Ba5AuAg4 (P4/mmm), (110) surface, 5.6 Å film
functional: hybrid DFT (HSE06)
remark: doubtful: it includes the strain energy of another functional's geometry
surface energy γ: 0.36 J m⁻²

SnPb5O8 (P-1)
functional: mBJ
electron effective mass: 1.04 mₑ

TaSi$_2$ (P3$_1$12, No. 151)
functional: HISS+SOC
electronic density of states near the Fermi level (within about 0.4 eV): 0.236 states/eV per atom

AgCu6In (P-6m2), neutral O interstitial, 24-atom cell
functional: DFT (r2SCAN)
greatest distance moved by any host atom: 0.210 Å

SrCa$_8$Mg$_4$ (I4/mmm, No. 139), Ba$_{\mathrm{Ca}}$ (12-fold site), 6.25% Ba doping
functional: optB88-vdW
electronic density of states near the Fermi level (within about 0.4 eV): 1.067 states/eV per atom

RbMgCrF6 (P312), (11-20) surface, 5.2 Å film
functional: DFT (r2SCAN)
total magnetic moment per atom: 0.33 μ_B/atom

AgAl (P4/mmm, No. 123), (110) facet, film 10.1 angstroms in thickness
functional: DFT (LDA)
remark: doubtful: it includes the strain energy of another functional's geometry
surface energy γ: 1.24 J m⁻²

Sc$_3$PdAg$_3$O$_8$ (C2/m, No. 12), Hg$_{\mathrm{Ag}}$ (site 2 of 2), sublattice concentration 1/6
functional: DFT-PBEsol
remark: doubtful
total spin magnetic moment of the cell: 0.489 μB
largest atomic spin magnetic moment: 0.126 μB

Cd$_3$Zn$_2$SeTe$_4$ (I-4m2, No. 119), (100) facet, film 4.4 angstroms in thickness
functional: BEEF-vdW
remark: doubtful: it includes the strain energy of another functional's geometry
surface energy γ: 0.21 J m⁻²

Sr$_2$SnS$_3$ (C2/c, No. 15), (001) facet, film 7.9 angstroms in thickness
functional: optB88-vdW
theoretical smallest valence-to-conduction band gap at the same k-point: 2.101 eV

Sc$_3$GaAl$_2$N$_6$ (P-3m1, No. 164), Al$_{\mathrm{Ga}}^{0}$, 48-atom host supercell, chemical potentials taken from the elemental phases
functional: DFT (r2SCAN)
E$_f$: -2.39 eV

Ru$_2$Al$_3$ (I4/mmm, No. 139), As$_{\mathrm{Al}}$ (next to 6 Al and 8 Ru), 16.7% As doping
functional: hybrid DFT (HSE06)
remark: doubtful: the average over energy may be far from the value at the Fermi level itself, and can even change the other way
electronic density of states near the Fermi level (within about 0.4 eV): 0.106 states/eV per atom

Zr$_2$AgAl$_2$ (P4/mbm, No. 127), (100) facet, film 13.2 angstroms in thickness
functional: r2SCAN+SOC
remark: doubtful: the k-mesh, or the interpolation on it, may be too coarse
vacuum work function: 3.80 eV

MnPd$_3$Ga$_2$ (P4/mmm, No. 123), Ga$_{\mathrm{Mn}}^{0}$, simulation box of 24 atoms
functional: PBEsol+DMFT
largest lasting magnetic moment of any d shell in the paramagnetic regime: 4.024 μB
highest instantaneous on-site magnetic moment of the d electrons: 4.096 μB

WMoRu$_5$Co (Amm2, No. 38)
functional: HSEsol
electronic density of states near the Fermi level (within about 0.4 eV): 0.607 states/eV per atom

WAs2 (C2/m)
functional: DFT (LDA)
remark: doubtful: it includes the strain energy of another functional's geometry
formation energy from the elements: -0.06 eV/atom

CdI2-type ZrTe$_2$
functional: OFR2
electronic density of states near the Fermi level (within about 0.4 eV): 0.281 states/eV per atom

Al10As5P3Sb2 (Pm)
functional: DFT-PBEsol
density: 4.410 g cm⁻³
mean nearest-neighbor separation: 2.564 Å
lattice parameter a: 6.389 Å
lattice constant b: 3.668 Å
c-axis length: 15.89 Å
lattice angle β of the conventional cell: 97.47 deg

LaAu2 (Imma), (110) surface, 9.8 Å film
functional: r2SCAN+D3(BJ)+SOC
vacuum work function: 3.38 eV

NiGaSn (F-43m, No. 216), Ge$_{\mathrm{Ga}}$, sublattice concentration 1/8
functional: hybrid DFT (HSE06)
energy of substitution: 0.45 eV

Pb$_5$Sn$_2$S$_7$ (P-1, No. 2), Va$_{\mathrm{Pb}}^{0}$ (site 2 of 3), 28-atom host supercell, chemical potentials taken from the elemental phases
functional: DFT-PBEsol
E$_f$: 1.59 eV

Hf$_7$ZrN$_8$ (P-1, No. 2), Va$_{\mathrm{Hf}}^{0}$ (site 1 of 4), simulation box of 32 atoms
functional: HSE03
electronic density of states near the Fermi level (within about 0.4 eV): 0.226 states/eV per atom

Al$_2$Ga$_4$AsP$_5$ (P1, No. 1)
functional: DFT-PBEsol
hole conductivity effective mass (directional harmonic mean): 0.294 mₑ
median optical transition energy: 4.305 eV
mixing enthalpy with respect to R3 Ga$_6$AsP$_5$ and R3 Al$_6$AsP$_5$: 2.282 meV/atom

EuRhSi3 (I4mm), (100) surface, 8.3 Å film
functional: DFT (r2SCAN)
theoretical energy band gap: 0.00 eV